Relaxed structures from a DFT study of Si at the Σ7 (111) twist grain boundary in fcc Cu

They can include metastable forms and reference structures, such as a clean host or a free molecule. Learned potentials proposed many of the starting structures, and made any amorphous part.

A periodic cell (Cu272Si), relaxed in r2SCAN with the first 42 atoms held:
273
Lattice="10.0342 5.7932 0 -10.0342 5.7932 0 0.9193 1.8469 27.0566" pbc="T T T"
Cu -2.649 2.04 0.041
Cu -4.966 2.892 0.038
Cu 1.723 2.892 0.038
Cu -0.711 3.716 0.015
Cu 5.978 3.716 0.015
Cu -7.898 6.226 0.034
Cu -1.209 6.226 0.034
Cu 5.481 6.226 0.034
Cu -5.994 7.833 0.041
Cu 0.696 7.833 0.041
Cu -1.621 8.685 0.038
Cu 2.634 9.509 0.015
Cu -0.296 1.278 0.087
Cu -3.052 4.601 0.088
Cu 3.637 4.601 0.088
Cu -5.489 5.315 0.107
Cu 1.201 5.315 0.107
Cu 7.89 5.315 0.107
Cu -3.64 7.071 0.087
Cu 3.049 7.071 0.087
Cu 0.293 10.394 0.088
Cu 1.228 2.668 24.914
Cu -2.705 5.989 24.91
Cu 3.984 5.988 24.91
Cu -4.551 7.746 24.891
Cu 2.138 7.746 24.891
Cu 8.828 7.746 24.891
Cu -2.117 8.461 24.914
Cu 4.572 8.461 24.914
Cu 0.64 11.782 24.91
Cu 3.565 3.552 24.982
Cu -0.69 4.374 24.962
Cu -5.063 5.232 24.956
Cu 1.626 5.232 24.956
Cu -6.964 6.836 24.963
Cu -0.274 6.836 24.963
Cu 6.415 6.836 24.963
Cu 0.22 9.345 24.982
Cu 6.91 9.345 24.982
Cu -4.034 10.167 24.962
Cu 2.655 10.167 24.962
Cu -1.718 11.024 24.956
Cu 2.633 1.785 2.12
Cu 0.251 2.63 2.112
Cu -2.138 3.434 2.109
Cu 4.552 3.434 2.109
Cu -4.521 4.264 2.135
Cu 2.169 4.264 2.135
Cu -6.939 5.097 2.116
Cu -0.249 5.096 2.116
Cu 6.44 5.096 2.115
Cu -9.315 5.942 2.131
Cu -2.625 5.941 2.131
Cu 4.064 5.941 2.131
Cu -5.021 6.749 2.133
Cu 1.669 6.749 2.133
Cu 8.358 6.749 2.133
Cu -0.711 7.578 2.12
Cu 5.979 7.578 2.12
Cu -3.093 8.424 2.111
Cu 3.596 8.424 2.111
Cu 1.207 9.227 2.109
Cu -1.176 10.058 2.135
Cu 1.201 1.513 4.185
Cu -1.186 2.336 4.181
Cu -3.573 3.16 4.185
Cu 3.116 3.159 4.185
Cu -5.967 3.994 4.183
Cu 0.722 3.993 4.184
Cu -1.669 4.816 4.181
Cu 5.019 4.817 4.18
Cu -4.056 5.647 4.19
Cu 2.634 5.647 4.191
Cu 9.323 5.647 4.191
Cu -6.448 6.472 4.186
Cu 0.242 6.472 4.185
Cu 6.931 6.471 4.185
Cu -2.145 7.306 4.184
Cu 4.545 7.307 4.183
Cu -4.532 8.13 4.182
Cu 2.159 8.13 4.181
Cu -0.228 8.953 4.184
Cu -2.623 9.787 4.183
Cu 1.675 10.611 4.181
Cu -0.233 1.23 6.248
Cu 1.677 2.884 6.25
Cu -0.712 3.711 6.248
Cu -3.102 4.538 6.246
Cu 3.587 4.538 6.246
Cu 1.199 5.367 6.249
Cu 7.889 5.367 6.249
Cu -7.881 6.195 6.248
Cu -1.191 6.194 6.243
Cu 5.498 6.194 6.243
Cu -3.581 7.024 6.249
Cu 3.111 7.025 6.246
Cu 7.412 7.847 6.248
Cu 0.723 7.85 6.248
Cu -1.668 8.678 6.246
Cu 5.021 8.677 6.246
Cu -4.059 9.507 6.245
Cu 2.631 9.508 6.245
Cu 0.242 10.332 6.248
Cu -5.49 5.368 6.25
Cu -5.969 7.848 6.251
Cu 0.241 2.604 8.317
Cu -2.149 3.431 8.31
Cu 4.538 3.432 8.311
Cu -4.536 4.255 8.309
Cu 2.153 4.256 8.31
Cu -6.923 5.092 8.313
Cu -0.234 5.089 8.306
Cu 6.455 5.09 8.308
Cu -2.625 5.916 8.302
Cu 4.063 5.915 8.302
Cu -5.017 6.744 8.319
Cu 1.678 6.744 8.311
Cu 8.368 6.744 8.312
Cu -7.405 7.566 8.32
Cu -0.713 7.567 8.308
Cu 5.976 7.568 8.31
Cu -3.108 8.402 8.307
Cu 3.582 8.402 8.307
Cu 1.196 9.23 8.314
Cu -1.192 10.049 8.309
Cu 0.72 11.709 8.309
Cu 1.194 1.494 10.388
Cu -1.199 2.337 10.38
Cu -3.588 3.139 10.382
Cu 3.103 3.141 10.38
Cu 0.719 3.983 10.372
Cu -1.662 4.813 10.359
Cu 5.029 4.812 10.359
Cu -4.054 5.623 10.359
Cu 2.633 5.621 10.364
Cu -6.444 6.464 10.405
Cu 0.257 6.464 10.375
Cu 6.947 6.467 10.378
Cu -2.159 7.299 10.358
Cu 4.528 7.297 10.358
Cu -4.542 8.128 10.381
Cu 2.143 8.126 10.377
Cu -0.243 8.93 10.376
Cu -2.625 9.778 10.374
Cu 4.065 9.776 10.369
Cu 1.687 10.614 10.374
Cu -0.713 11.416 10.359
Cu 1.632 2.891 12.447
Cu -3.04 4.492 12.41
Cu 3.648 4.5 12.408
Cu -5.455 5.332 12.443
Cu -1.19 6.244 12.384
Cu 5.499 6.245 12.383
Cu -3.624 6.963 12.404
Cu 3.06 6.963 12.405
Cu 9.735 6.97 12.395
Cu 2.659 9.501 12.429
Cu 0.282 10.279 12.388
Cu -0.689 3.729 12.452
Cu 1.215 5.34 12.461
Cu 7.903 5.338 12.462
Cu -7.883 6.233 12.497
Cu 0.715 7.846 12.476
Cu 7.402 7.849 12.479
Cu -5.962 7.861 12.468
Cu -1.717 8.669 12.457
Cu 4.974 8.668 12.457
Cu -4.032 9.524 12.452
Cu 0.286 1.628 14.633
Cu 2.637 2.38 14.591
Cu -1.734 3.245 14.587
Cu 0.694 4.074 14.57
Cu 3.03 4.947 14.635
Cu -3.658 4.953 14.637
Cu -5.511 6.573 14.579
Cu 1.193 6.589 14.587
Cu 7.874 6.583 14.588
Cu -3.079 7.432 14.643
Cu 3.613 7.434 14.642
Cu -0.712 8.184 14.598
Cu 5.972 8.194 14.599
Cu -5.08 9.045 14.588
Cu 1.601 9.071 14.58
Cu -2.642 9.871 14.568
Cu 4.016 9.88 14.564
Cu -0.299 10.759 14.629
Cu -1.228 5.673 14.66
Cu 5.462 5.676 14.659
Si 2.116 11.473 14.747
Cu -0.266 2.996 16.664
Cu 2.121 3.8 16.664
Cu -2.183 4.627 16.69
Cu 4.502 4.634 16.69
Cu -6.456 5.464 16.675
Cu 0.231 5.465 16.671
Cu 6.918 5.46 16.669
Cu -4.08 6.304 16.684
Cu 2.607 6.302 16.684
Cu 9.284 6.308 16.692
Cu -8.375 7.119 16.698
Cu -1.689 7.112 16.69
Cu 5.005 7.115 16.688
Cu 0.693 7.942 16.677
Cu 7.384 7.945 16.675
Cu -5.984 7.957 16.684
Cu -3.611 8.79 16.667
Cu 3.08 8.774 16.679
Cu -1.225 9.59 16.663
Cu 5.467 9.594 16.666
Cu 1.155 10.421 16.697
Cu 1.17 2.711 18.74
Cu -3.13 3.532 18.747
Cu 3.555 3.535 18.748
Cu -0.738 4.367 18.742
Cu 5.95 4.364 18.741
Cu -5.036 5.19 18.74
Cu 1.653 5.193 18.74
Cu -2.65 6.016 18.749
Cu 4.038 6.02 18.749
Cu -0.261 6.844 18.747
Cu 6.432 6.843 18.744
Cu -4.562 7.676 18.743
Cu 2.125 7.678 18.744
Cu 8.819 7.68 18.743
Cu -2.177 8.501 18.74
Cu 4.516 8.503 18.742
Cu 0.211 9.326 18.746
Cu 2.606 10.159 18.75
Cu -1.691 10.982 18.741
Cu -6.947 6.845 18.753
Cu 0.694 11.812 18.756
Cu -1.695 3.261 20.811
Cu 0.698 4.095 20.807
Cu -3.604 4.915 20.813
Cu 3.085 4.917 20.814
Cu -1.218 5.74 20.812
Cu 5.472 5.741 20.811
Cu -5.52 6.574 20.81
Cu 1.168 6.575 20.808
Cu 7.86 6.575 20.807
Cu -3.129 7.399 20.804
Cu 3.56 7.401 20.805
Cu 10.251 7.402 20.807
Cu -7.433 8.229 20.815
Cu -0.744 8.229 20.812
Cu 5.946 8.228 20.812
Cu -5.041 9.053 20.81
Cu 1.648 9.054 20.814
Cu -2.647 9.887 20.806
Cu 4.043 9.887 20.81
Cu -0.259 10.71 20.816
Cu 2.128 11.534 20.82
Cu -0.246 2.998 22.862
Cu 2.135 3.828 22.888
Cu -2.164 4.631 22.885
Cu 4.525 4.631 22.885
Cu 0.217 5.476 22.876
Cu 6.907 5.476 22.875
Cu -4.091 6.305 22.863
Cu 2.597 6.305 22.863
Cu -8.386 7.115 22.87
Cu -1.696 7.114 22.866
Cu 4.993 7.114 22.867
Cu -6.009 7.958 22.882
Cu 0.679 7.958 22.881
Cu 7.37 7.958 22.88
Cu -3.591 8.79 22.86
Cu 3.098 8.79 22.863
Cu -1.21 9.62 22.888
Cu 5.481 9.62 22.888
Cu 1.18 10.423 22.888
Cu 3.563 11.268 22.879
Cu -0.747 12.099 22.864

A periodic cell (Cu272Si), relaxed in r2SCAN with the first 42 atoms held:
273
Lattice="10.0342 5.7932 0 -10.0342 5.7932 0 0.9193 1.8469 27.0566" pbc="T T T"
Cu -2.649 2.04 0.041
Cu -4.966 2.892 0.038
Cu 1.723 2.892 0.038
Cu -0.711 3.716 0.015
Cu 5.978 3.716 0.015
Cu -7.898 6.226 0.034
Cu -1.209 6.226 0.034
Cu 5.481 6.226 0.034
Cu -5.994 7.833 0.041
Cu 0.696 7.833 0.041
Cu -1.621 8.685 0.038
Cu 2.634 9.509 0.015
Cu -0.296 1.278 0.087
Cu -3.052 4.601 0.088
Cu 3.637 4.601 0.088
Cu -5.489 5.315 0.107
Cu 1.201 5.315 0.107
Cu 7.89 5.315 0.107
Cu -3.64 7.071 0.087
Cu 3.049 7.071 0.087
Cu 0.293 10.394 0.088
Cu 1.228 2.668 24.914
Cu -2.705 5.989 24.91
Cu 3.984 5.988 24.91
Cu -4.551 7.746 24.891
Cu 2.138 7.746 24.891
Cu 8.828 7.746 24.891
Cu -2.117 8.461 24.914
Cu 4.572 8.461 24.914
Cu 0.64 11.782 24.91
Cu 3.565 3.552 24.982
Cu -0.69 4.374 24.962
Cu -5.063 5.232 24.956
Cu 1.626 5.232 24.956
Cu -6.964 6.836 24.963
Cu -0.274 6.836 24.963
Cu 6.415 6.836 24.963
Cu 0.22 9.345 24.982
Cu 6.91 9.345 24.982
Cu -4.034 10.167 24.962
Cu 2.655 10.167 24.962
Cu -1.718 11.024 24.956
Cu 2.634 1.785 2.121
Cu 0.253 2.63 2.112
Cu -2.137 3.433 2.11
Cu 4.552 3.434 2.108
Cu -4.52 4.264 2.134
Cu 2.169 4.265 2.136
Cu -6.939 5.096 2.115
Cu -0.249 5.096 2.116
Cu 6.441 5.096 2.115
Cu -9.314 5.94 2.131
Cu -2.625 5.941 2.131
Cu 4.065 5.941 2.131
Cu -5.021 6.749 2.134
Cu 1.669 6.749 2.134
Cu 8.359 6.748 2.133
Cu -0.71 7.578 2.12
Cu 5.979 7.578 2.121
Cu -3.093 8.423 2.112
Cu 3.597 8.424 2.111
Cu 1.208 9.227 2.11
Cu -1.175 10.057 2.135
Cu 1.203 1.511 4.186
Cu -1.183 2.335 4.181
Cu -3.572 3.16 4.186
Cu 3.117 3.16 4.184
Cu -5.965 3.993 4.182
Cu 0.724 3.993 4.184
Cu -1.67 4.816 4.183
Cu 5.021 4.816 4.18
Cu -4.055 5.646 4.192
Cu 2.636 5.647 4.193
Cu 9.325 5.645 4.19
Cu -6.447 6.47 4.187
Cu 0.243 6.47 4.186
Cu 6.933 6.471 4.186
Cu -2.142 7.306 4.183
Cu 4.546 7.307 4.185
Cu -4.53 8.129 4.182
Cu 2.161 8.13 4.183
Cu -0.227 8.952 4.186
Cu -2.621 9.786 4.184
Cu 1.677 10.609 4.182
Cu -0.23 1.23 6.248
Cu 1.679 2.883 6.247
Cu -0.711 3.714 6.245
Cu 3.59 4.537 6.248
Cu -1.187 6.194 6.246
Cu 5.501 6.192 6.242
Cu -3.574 7.024 6.245
Cu -5.966 7.849 6.247
Cu 0.726 7.846 6.247
Cu 7.417 7.849 6.246
Cu -1.664 8.677 6.249
Cu -4.056 9.505 6.247
Cu 2.635 9.506 6.249
Cu 0.245 10.331 6.246
Cu -3.103 4.537 6.253
Cu -5.488 5.366 6.254
Cu 1.204 5.367 6.25
Cu 7.892 5.367 6.251
Cu -7.876 6.191 6.251
Cu 3.116 7.027 6.253
Cu 5.024 8.678 6.251
Cu 0.238 2.611 8.309
Cu -2.148 3.432 8.315
Cu 4.542 3.436 8.315
Cu -4.54 4.253 8.324
Cu 2.156 4.253 8.31
Cu -6.915 5.087 8.321
Cu -0.228 5.091 8.308
Cu 6.459 5.087 8.312
Cu -2.624 5.913 8.307
Cu 4.066 5.916 8.306
Cu 1.683 6.744 8.316
Cu 8.375 6.743 8.316
Cu -5.002 6.762 8.305
Cu -7.4 7.568 8.313
Cu -0.713 7.566 8.314
Cu 5.99 7.554 8.302
Cu -3.101 8.404 8.313
Cu 3.586 8.407 8.323
Cu 1.181 9.221 8.305
Cu -1.191 10.051 8.315
Cu 0.725 11.708 8.306
Cu 1.183 1.505 10.36
Cu -1.203 2.337 10.386
Cu -3.595 3.142 10.389
Cu 3.103 3.134 10.384
Cu 0.72 3.985 10.372
Cu -1.66 4.814 10.362
Cu 5.03 4.817 10.365
Cu -4.064 5.615 10.368
Cu 2.636 5.619 10.365
Cu -6.431 6.457 10.384
Cu 0.263 6.469 10.378
Cu 6.951 6.466 10.383
Cu -2.164 7.295 10.362
Cu 4.529 7.305 10.364
Cu -4.544 8.129 10.39
Cu 2.155 8.131 10.392
Cu -0.243 8.931 10.387
Cu -2.625 9.777 10.38
Si 4.064 9.777 10.389
Cu 1.694 10.603 10.366
Cu -0.705 11.411 10.367
Cu -3.02 4.495 12.429
Cu 3.648 4.487 12.411
Cu -1.188 6.248 12.385
Cu 5.501 6.246 12.389
Cu -7.895 6.265 12.407
Cu 3.055 6.938 12.426
Cu -3.629 6.961 12.409
Cu 9.746 6.962 12.406
Cu 0.303 10.284 12.412
Cu 1.63 2.885 12.455
Cu -0.685 3.721 12.452
Cu -5.472 5.333 12.46
Cu 1.209 5.335 12.459
Cu 7.911 5.333 12.466
Cu -5.969 7.847 12.481
Cu 0.717 7.849 12.48
Cu 7.405 7.846 12.48
Cu -1.722 8.668 12.46
Cu 4.968 8.671 12.453
Cu -4.034 9.526 12.458
Cu 2.657 9.524 12.45
Cu 0.272 1.64 14.643
Cu 2.631 2.394 14.598
Cu -1.742 3.253 14.589
Cu 0.692 4.075 14.57
Cu -3.663 4.959 14.643
Cu 3.03 4.958 14.637
Cu -5.505 6.58 14.588
Cu 1.186 6.58 14.59
Cu 7.877 6.581 14.591
Cu -3.077 7.435 14.646
Cu -0.713 8.186 14.599
Cu 5.977 8.19 14.594
Cu -5.088 9.047 14.59
Cu 1.605 9.043 14.586
Cu -2.653 9.868 14.573
Cu 4.037 9.868 14.574
Cu -0.313 10.75 14.639
Cu -1.23 5.674 14.661
Cu 5.461 5.676 14.665
Cu 3.617 7.437 14.65
Cu 2.119 11.463 14.671
Cu -0.269 2.996 16.669
Cu 2.121 3.799 16.666
Cu -2.187 4.628 16.691
Cu 4.502 4.629 16.692
Cu -6.457 5.461 16.677
Cu 0.231 5.461 16.672
Cu 6.921 5.461 16.674
Cu -4.083 6.305 16.688
Cu 2.608 6.305 16.685
Cu 9.298 6.304 16.686
Cu -8.376 7.114 16.691
Cu -1.688 7.113 16.691
Cu 5.004 7.116 16.692
Cu -5.995 7.944 16.676
Cu 0.695 7.943 16.676
Cu 7.385 7.944 16.676
Cu -3.614 8.79 16.67
Cu 3.075 8.79 16.672
Cu -1.224 9.592 16.666
Cu 5.466 9.591 16.669
Cu 1.158 10.42 16.694
Cu 1.171 2.71 18.74
Cu -3.13 3.532 18.747
Cu 3.558 3.533 18.746
Cu -0.738 4.366 18.743
Cu 5.952 4.366 18.744
Cu -5.034 5.191 18.744
Cu 1.655 5.192 18.74
Cu -2.649 6.018 18.75
Cu 4.04 6.019 18.75
Cu -6.947 6.845 18.747
Cu -0.258 6.844 18.745
Cu 6.432 6.845 18.746
Cu -4.561 7.679 18.742
Cu 2.128 7.678 18.743
Cu 8.819 7.679 18.741
Cu -2.174 8.503 18.74
Cu 4.516 8.503 18.742
Cu 0.214 9.325 18.747
Cu 2.608 10.159 18.746
Cu -1.689 10.984 18.741
Cu 0.696 11.812 18.75
Cu -1.695 3.26 20.811
Cu 0.699 4.094 20.806
Cu -3.603 4.916 20.815
Cu 3.085 4.917 20.813
Cu -1.217 5.74 20.811
Cu 5.472 5.741 20.811
Cu -5.52 6.575 20.809
Cu 1.169 6.575 20.807
Cu 7.859 6.575 20.807
Cu -3.129 7.401 20.804
Cu 3.56 7.401 20.805
Cu 10.25 7.401 20.804
Cu -7.433 8.229 20.813
Cu -0.744 8.228 20.812
Cu 5.946 8.228 20.813
Cu -5.041 9.054 20.81
Cu 1.649 9.053 20.811
Cu -2.647 9.887 20.807
Cu 4.043 9.886 20.809
Cu -0.259 10.709 20.814
Cu 2.128 11.534 20.812
Cu -0.246 2.997 22.861
Cu 2.135 3.828 22.887
Cu -2.164 4.63 22.886
Cu 4.525 4.631 22.884
Cu 0.217 5.476 22.876
Cu 6.906 5.476 22.876
Cu -4.092 6.305 22.863
Cu 2.598 6.305 22.863
Cu -8.386 7.114 22.867
Cu -1.697 7.114 22.867
Cu 4.993 7.114 22.867
Cu -6.009 7.958 22.881
Cu 0.68 7.958 22.881
Cu 7.37 7.958 22.881
Cu -3.591 8.791 22.861
Cu 3.098 8.79 22.862
Cu -1.209 9.62 22.887
Cu 5.48 9.62 22.888
Cu 1.18 10.424 22.886
Cu 3.562 11.269 22.877
Cu -0.747 12.098 22.863

A periodic cell (Cu273Si), relaxed in r2SCAN with the first 42 atoms held:
274
Lattice="10.0342 5.7932 0 -10.0342 5.7932 0 0.9193 1.8469 27.0566" pbc="T T T"
Cu -2.649 2.04 0.041
Cu -4.966 2.892 0.038
Cu 1.723 2.892 0.038
Cu -0.711 3.716 0.015
Cu 5.978 3.716 0.015
Cu -7.898 6.226 0.034
Cu -1.209 6.226 0.034
Cu 5.481 6.226 0.034
Cu -5.994 7.833 0.041
Cu 0.696 7.833 0.041
Cu -1.621 8.685 0.038
Cu 2.634 9.509 0.015
Cu -0.296 1.278 0.087
Cu -3.052 4.601 0.088
Cu 3.637 4.601 0.088
Cu -5.489 5.315 0.107
Cu 1.201 5.315 0.107
Cu 7.89 5.315 0.107
Cu -3.64 7.071 0.087
Cu 3.049 7.071 0.087
Cu 0.293 10.394 0.088
Cu 1.228 2.668 24.914
Cu -2.705 5.989 24.91
Cu 3.984 5.988 24.91
Cu -4.551 7.746 24.891
Cu 2.138 7.746 24.891
Cu 8.828 7.746 24.891
Cu -2.117 8.461 24.914
Cu 4.572 8.461 24.914
Cu 0.64 11.782 24.91
Cu 3.565 3.552 24.982
Cu -0.69 4.374 24.962
Cu -5.063 5.232 24.956
Cu 1.626 5.232 24.956
Cu -6.964 6.836 24.963
Cu -0.274 6.836 24.963
Cu 6.415 6.836 24.963
Cu 0.22 9.345 24.982
Cu 6.91 9.345 24.982
Cu -4.034 10.167 24.962
Cu 2.655 10.167 24.962
Cu -1.718 11.024 24.956
Cu 2.647 1.781 2.117
Cu 0.264 2.625 2.11
Cu -2.125 3.428 2.107
Cu 4.564 3.43 2.104
Cu -4.507 4.258 2.132
Cu 2.181 4.26 2.131
Cu -6.924 5.09 2.114
Cu -0.238 5.09 2.111
Cu 6.453 5.093 2.112
Cu -9.3 5.937 2.128
Cu -2.611 5.935 2.127
Cu 4.078 5.937 2.128
Cu -5.008 6.744 2.129
Cu 1.682 6.745 2.13
Cu 8.371 6.744 2.132
Cu -0.697 7.575 2.114
Cu 5.992 7.574 2.119
Cu -3.08 8.42 2.106
Cu 3.611 8.419 2.108
Cu 1.222 9.223 2.104
Cu -1.161 10.054 2.13
Cu 1.227 1.503 4.181
Cu -1.16 2.325 4.179
Cu -3.547 3.149 4.184
Cu 3.141 3.152 4.177
Cu -5.938 3.983 4.179
Cu 0.748 3.983 4.177
Cu -1.643 4.804 4.178
Cu 5.046 4.811 4.174
Cu -4.028 5.637 4.181
Cu 2.661 5.639 4.183
Cu 9.352 5.638 4.186
Cu -6.422 6.462 4.179
Cu 0.267 6.461 4.172
Cu 6.957 6.462 4.183
Cu -2.116 7.299 4.17
Cu 4.572 7.298 4.182
Cu -4.506 8.123 4.171
Cu 2.188 8.12 4.173
Cu -0.199 8.946 4.177
Cu -2.595 9.78 4.173
Cu 1.704 10.601 4.176
Cu -0.191 1.216 6.246
Cu -2.585 2.04 6.245
Cu 1.714 2.867 6.242
Cu -0.673 3.69 6.243
Cu -3.066 4.523 6.242
Cu 3.626 4.528 6.234
Cu -5.448 5.352 6.237
Cu 1.238 5.352 6.232
Cu 7.931 5.355 6.239
Cu -7.841 6.18 6.241
Cu -1.153 6.18 6.225
Cu 5.536 6.185 6.242
Cu -3.536 7.015 6.224
Cu 3.152 7.012 6.245
Cu -5.933 7.836 6.235
Cu 0.763 7.828 6.227
Cu -1.624 8.668 6.229
Cu -4.017 9.498 6.228
Cu 2.674 9.488 6.236
Cu 0.288 10.322 6.243
Cu 5.06 8.664 6.252
Cu 0.302 2.573 8.331
Cu -2.104 3.42 8.302
Cu 4.6 3.418 8.281
Cu -4.496 4.242 8.323
Cu 2.206 4.234 8.285
Cu -6.866 5.062 8.284
Cu -0.186 5.072 8.277
Cu 6.516 5.084 8.293
Cu -2.571 5.904 8.282
Cu 4.115 5.897 8.302
Cu -4.944 6.734 8.273
Cu 1.735 6.711 8.3
Cu 8.423 6.731 8.3
Cu -7.363 7.547 8.317
Cu -0.661 7.556 8.282
Cu 6.028 7.559 8.316
Cu -3.05 8.396 8.282
Cu 3.634 8.386 8.326
Cu 1.245 9.181 8.279
Cu -1.132 10.038 8.297
Cu 0.778 11.704 8.319
Cu 3.205 3.125 10.331
Cu 0.769 3.985 10.324
Cu -1.59 4.804 10.341
Cu 5.12 4.789 10.333
Cu -3.962 5.61 10.346
Cu -6.321 6.438 10.29
Cu 0.296 6.463 10.334
Cu -2.09 7.3 10.324
Cu -2.561 9.76 10.349
Cu 1.732 10.515 10.274
Cu -1.15 2.338 10.353
Cu -3.54 3.152 10.394
Cu 2.691 5.551 10.374
Cu 7.031 6.466 10.368
Cu 4.596 7.261 10.361
Cu 2.2 8.037 10.383
Cu -4.476 8.103 10.355
Cu -0.178 8.929 10.377
Cu 4.099 9.759 10.448
Cu -0.651 11.396 10.354
Cu 1.285 1.46 10.551
Cu -7.234 5.477 12.274
Cu 1.88 3.346 12.396
Cu -0.557 3.676 12.435
Cu 3.914 4.455 12.441
Cu 5.649 6.163 12.367
Cu -1.139 6.26 12.362
Cu 3.224 6.74 12.424
Cu -3.505 6.975 12.367
Cu 9.482 6.959 12.415
Cu -5.988 7.724 12.449
Cu -1.62 8.681 12.439
Cu -3.94 9.382 12.441
Cu 0.463 10.371 12.419
Cu -2.802 4.48 12.46
Cu -5.025 5.18 12.535
Cu 7.912 5.24 12.459
Cu 1.168 5.524 12.457
Cu 0.693 7.887 12.492
Cu 7.355 7.877 12.484
Cu 5.049 8.56 12.458
Cu 2.744 9.037 12.545
Si -8.471 7.067 12.985
Cu -1.783 3.272 14.575
Cu 0.631 4.125 14.591
Cu 2.956 4.991 14.572
Cu -5.554 6.572 14.595
Cu 1.112 6.622 14.629
Cu 7.774 6.573 14.574
Cu -3.154 7.442 14.649
Cu 3.526 7.484 14.645
Cu -0.783 8.202 14.631
Cu 5.923 8.207 14.645
Cu -5.125 9.057 14.571
Cu 1.524 9.082 14.628
Cu -2.724 9.874 14.584
Cu 3.992 9.893 14.561
Cu -0.4 10.743 14.626
Cu 0.112 1.654 14.745
Cu 2.584 2.489 14.679
Cu -3.68 4.952 14.655
Cu -1.291 5.705 14.651
Cu 5.355 5.71 14.653
Cu 2.07 11.473 14.719
Cu -0.321 3.028 16.708
Cu 2.066 3.843 16.691
Cu -2.229 4.644 16.698
Cu 4.437 4.638 16.673
Cu -6.505 5.476 16.699
Cu 0.172 5.491 16.691
Cu 6.847 5.473 16.666
Cu -4.131 6.311 16.694
Cu 2.559 6.325 16.679
Cu 9.224 6.302 16.717
Cu -8.432 7.139 16.731
Cu -1.745 7.128 16.7
Cu 4.944 7.132 16.695
Cu -6.038 7.955 16.689
Cu 0.638 7.966 16.708
Cu 7.346 7.954 16.679
Cu -3.669 8.798 16.677
Cu 3.023 8.818 16.678
Cu -1.286 9.608 16.681
Cu 5.419 9.61 16.68
Cu 1.093 10.443 16.719
Cu -3.167 3.542 18.75
Cu 5.904 4.375 18.738
Cu 3.999 6.027 18.745
Cu 6.391 6.855 18.746
Cu 2.089 7.693 18.747
Cu -2.219 8.513 18.75
Cu 4.474 8.515 18.745
Cu 1.133 2.729 18.763
Cu 3.518 3.544 18.751
Cu -0.777 4.385 18.762
Cu -5.073 5.2 18.755
Cu 1.614 5.213 18.753
Cu -2.69 6.028 18.758
Cu -6.986 6.857 18.764
Cu -0.304 6.861 18.763
Cu -4.6 7.685 18.75
Cu 8.779 7.691 18.758
Cu 0.166 9.34 18.766
Cu 2.564 10.172 18.758
Cu -1.741 10.992 18.754
Cu 0.651 11.826 18.772
Cu -1.723 3.27 20.819
Cu 0.672 4.107 20.819
Cu -3.63 4.922 20.819
Cu 3.059 4.926 20.816
Cu 5.444 5.749 20.809
Cu -1.246 5.752 20.823
Cu -5.546 6.583 20.817
Cu 1.141 6.588 20.815
Cu 7.83 6.584 20.814
Cu -3.157 7.407 20.811
Cu 3.533 7.408 20.805
Cu 10.223 7.412 20.818
Cu -7.459 8.238 20.824
Cu -0.775 8.239 20.824
Cu 5.918 8.236 20.813
Cu -5.068 9.061 20.812
Cu 1.62 9.062 20.819
Cu -2.68 9.894 20.811
Cu 4.015 9.894 20.814
Cu -0.291 10.72 20.825
Cu 2.1 11.543 20.824
Cu -0.26 3.003 22.868
Cu 2.122 3.833 22.892
Cu -2.179 4.634 22.89
Cu 4.511 4.635 22.885
Cu 0.203 5.482 22.881
Cu 6.891 5.48 22.877
Cu -4.105 6.308 22.867
Cu 2.584 6.31 22.865
Cu -8.399 7.118 22.873
Cu -1.712 7.119 22.873
Cu 4.978 7.118 22.867
Cu -6.022 7.962 22.886
Cu 0.665 7.963 22.887
Cu 7.354 7.962 22.884
Cu -3.607 8.794 22.863
Cu 3.084 8.794 22.863
Cu -1.226 9.626 22.892
Cu 5.465 9.624 22.89
Cu 1.165 10.427 22.89
Cu 3.548 11.272 22.881
Cu -0.762 12.103 22.87
